Computed values

r2SCAN gives Li on the Te site in beta-TeO3 (site fraction 1/8) a total spin moment per cell of 5 Bohr magnetons and a maximum atom-resolved spin moment of 0.682 Bohr magnetons.
HSE06 gives a (110) film of Cd2ZnSe3 (about 8 Å thick ({21-30} on the underlying hexagonal axes)) a calculated direct band gap of 2.664 eV.
WC predicts that the (110) face of La4CuZn [P4/mmm] (slab thickness = 7.9 Å) has an average DOS within approximately ±0.2 eV of the Fermi level of 1.090 states/eV per atom.
HSE06 predicts that a neutral Ni vacancy in Ti2NiAl [P4/mmm] (32-site supercell) has an average DOS within approximately ±0.4 eV of the Fermi level of 0.761 states/eV per atom.
r2SCAN gives the (100) face of LaRh2P2 [P4/nmm] (slab thickness = 12.5 Å) an average DOS within approximately ±0.2 eV of the Fermi level of 0.348 states/eV per atom.
HSE12s gives a (100)-oriented slab of LaAuGaAl2 (~9 Å slab cut parallel to {100} of the tetragonal parent structure, with Sn occupying the outermost Al sites) a work function φ of 4.16 eV.
PBEsol predicts that Cd on the Zn site (next to 4 S) in ordered Mg0.5Zn0.5S0.75Se0.25 [R3m] (site fraction 1/8) has a calculated largest eigenvalue gap in the neighborhood of the Fermi level of 1.808 eV and a calculated energy separation between the highest filled and lowest empty states of 1.808 eV.
PBEsol predicts that a neutral Ge vacancy (site 3 of 15) in Ge15C [P1] (32-atom cell) has an average DOS within approximately ±0.4 eV of the Fermi level of 0.218 states/eV per atom.
LDA gives Mg2Ir2Si [P4/mbm] an average DOS within approximately ±0.4 eV of the Fermi level of 0.432 states/eV per atom.
PET-OMat-S (machine-learned potential) predicts that the (110) face of Mg4Pd5Au [P4/mmm] (slab thickness = 9.1 Å) has a surface energy γ of 0.96 J/m^2.
HSE06 predicts that Pd3AuP8 [R-3] has a stiffness matrix element C33 of 230.8 GPa, a stiffness matrix element C44 of 103.1 GPa and an isotropic Poisson ratio (VRH) of 0.283.
r2SCAN gives the (001) surface of Ta3Al [Cmcm] (9.3 Å film) a surface energy γ of 2.43 J/m^2.
LDA gives neutral Te on the Se site in a sheet of Te2As2Se (60-site supercell) a calculated largest eigenvalue gap in the neighborhood of the Fermi level of 0.763 eV and a calculated energy separation between the highest filled and lowest empty states of 0.763 eV.
WC gives Y3AuZn2 [P4/mmm] (remark: doubtful: it includes the strain energy of another functional's geometry) a ΔEf of -0.52 eV per atom.
PBEsol predicts that Hf on the Sc site in Sc2NbSi2 [P4/mbm] (site fraction 1/12) has an average DOS within approximately ±0.4 eV of the Fermi level of 0.759 states/eV per atom.
PBEsol predicts that Au on the Ni site (next to 2 Cr, 2 Fe and 8 Ni) in CrFeNi6 [P4/mmm] (site fraction 1/24) has an average DOS within approximately ±0.4 eV of the Fermi level of 1.142 states/eV per atom, a spin polarization P close to the Fermi level of 5.31 %, a total spin moment per cell of 26.94 Bohr magnetons and a maximum atom-resolved spin moment of 2.965 Bohr magnetons.
r2SCAN gives Mn on the Fe site in V3Fe [Pm-3n] (site fraction 1/8) a ΔE_sub of 0.10 eV.
LDA gives a neutral Zn vacancy in ordered Cs2Cd0.5Zn0.5Pb [C2/m] (32-site supercell) a total spin moment per cell of 0.001 Bohr magnetons and a maximum atom-resolved spin moment of 0.000 Bohr magnetons.
r2SCAN+D3(BJ) predicts that Si substituting for Bi (site 2 of 3) in Bi3SbTe6 [P21/m] (1 in 12) (remark: doubtful: it includes the strain energy of another functional's geometry) has a ΔE_sub of 1.40 eV.
r2SCAN+rVV10 gives the (100) face of BiMnO3 [Pnma] (slab thickness = 11.2 Å) an electron affinity of 4.76 eV.
PBEsol+DMFT predicts that Ru4Si3Ge3 [C222] has a maximum PM-phase persistent d-shell moment of 0.000 Bohr magnetons and a max. instantaneous d moment of 1.440 Bohr magnetons.
r2SCAN predicts that Bi substituting for Si (site 2 of 2) in CaSi3 [I4/mmm] (1 in 48) has a ΔE_sub of 0.81 eV.
LDA predicts that Pd on the Cu site (site 1 of 3) in AuCu6Sn5 [P-6m2] (site fraction 1/18) has an average DOS within approximately ±0.4 eV of the Fermi level of 0.359 states/eV per atom.
mBEEF gives Mo on the Ta site in Zr2TaWC4 [P2/m] (site fraction 1/4) an average DOS within approximately ±0.4 eV of the Fermi level of 0.295 states/eV per atom.